DFT results

Crystal; Symmetry; Case; Theory; Result
WHfO5; I4mm; at a pressure of 6 GPa; DFT-PBE; V/N 18.8 Å³/atom
PbRbCsCl6; F-43m; -; DFT (LDA); lowest ω_opt(Γ) (< 0 if imaginary) 41.86 cm-1